DFT results

## the reaction H2* → 2 H* on Rh(111) precovered with 3.0 PF3 per nm², 1.01 nm² cell
r2SCAN+rVV10//rev-vdW-DF2 results
remark: the same calculation in rev-vdW-DF2 missed its lab check on clean surfaces' barriers; the slab's lower magnetic state isn't used
Ea of the reverse step, with the products adsorbed apart as the reference: 0.62 eV
transition-state level on the energy profile, with the gas-phase reactant as zero: -0.64 eV
TS energy shift, covered minus clean surface, gas-referenced: 0.00 eV

## the reaction Co(tmeda)Cl* → CoCl* + tmeda* on Co/Si-terminated CoSi(100) precovered with 15.4 Si per nm², 1.56 nm² cell, tmeda: tetramethylethylenediamine
rev-vdW-DF2 results
remark: this method missed its lab check on clean surfaces' barriers; the surface itself rearranges; the layer rearranges into a higher form than its reference, and a lower one may exist; an adsorbed state may be short-lived; the saddle has no imaginary mode on a rigid slab; the layer is metastable; a lower path, on which other bonds change too, may exist; DFT didn't follow the whole path; the saddle is mainly another motion than the bond's breaking
Ea of the reverse step, with the products adsorbed apart as the reference: 0.87 eV

## CH3CCHCCH3(ads) → CH3CCHCCH2(ads) + H(ads) on θ-CuAl2(001) (Al termination, O precoverage 10.9 nm⁻²), surface cell area 1.46 nm²
rev-vdW-DF2 results
remark: this method missed its lab check on clean surfaces' barriers; the surface itself rearranges; the layer rearranges into a higher form than its reference, and a lower one may exist; the layer has a lower arrangement that the search missed; the barrier may be too high, as the path starts above the reactants' lowest state; may include a further rebuilding of the surface
Ea of the reverse step, with the products adsorbed apart as the reference: 2.53 eV

## the reaction SiI* → I* + Si* on Mo(110) precovered with 16.9 Si per nm², 1.12 nm² cell
optB88-vdW//rev-vdW-DF2 results
remark: the same calculation in rev-vdW-DF2 missed its lab check on clean surfaces' barriers; the barrier may be too high, as the path starts above the reactants' lowest state; the saddle has no imaginary mode on a rigid slab
Ea of the reverse step, with the products adsorbed apart as the reference: 0.32 eV

## the reaction BH* → B* + H* on Ir(211) precovered with 14.6 F per nm², 1.09 nm² cell
optB88-vdW//rev-vdW-DF2 results
remark: the same calculation in rev-vdW-DF2 missed its lab check on clean surfaces' barriers; the layer rearranges into a higher form than its reference, and a lower one may exist; an adsorbed state may be short-lived; the layer has a lower arrangement that the search missed; the layer rearranges into a lower form than its reference; the products may have a lower form, or attract; the top lies below the separated reactants or products
Ea of the reverse step, with the products adsorbed apart as the reference: -0.40 eV

## dissociation of adsorbed SiCl3I into adsorbed SiCl3 and I on the Si-terminated (111) surface of C54-phase TiSi2 with 8.8 preadsorbed Si atoms per nm², surface cell area 1.36 nm²
RPBE//rev-vdW-DF2 results
Ea of the reverse step, with the products adsorbed apart as the reference: 1.49 eV
transition-state level on the energy profile, with the gas-phase reactant as zero: 1.04 eV

## H2O* → OH* + H* on O-precovered, Si-terminated tetragonal MoSi2(112) (12.1 O/nm²), surface cell area 1.24 nm²
RPBE//rev-vdW-DF2 results
remark: the surface itself rearranges; the layer rearranges into a higher form than its reference, and a lower one may exist; the layer has a lower arrangement that the search missed; may include a further rebuilding of the surface
Ea of the reverse step, with the products adsorbed apart as the reference: 1.70 eV

## ALD surface step N2H4* + Cl* → NH2NH* + HCl* on Ru(0001) with 6.9 nm⁻² of preadsorbed Cl, surface cell area 1.02 nm²
rev-vdW-DF2 results
remark: this method missed its lab check on clean surfaces' barriers; an adsorbed state may be short-lived; the barrier may be too high, as the path starts above the reactants' lowest state
Ea of the reverse step, with the products adsorbed apart as the reference: 0.45 eV

## reaction NH* + O* → OH* + N* on Si-terminated CoSi2(111) precovered with 5.4 SiCl per nm², surface cell area 1.12 nm²
r2SCAN+rVV10//rev-vdW-DF2 results
remark: the same calculation in rev-vdW-DF2 missed its lab check on clean surfaces' barriers; the products may have a lower form, or attract; only an estimate, as no saddle converged; the top lies below the separated reactants or products
Ea of the reverse step, with the products adsorbed apart as the reference: -0.27 eV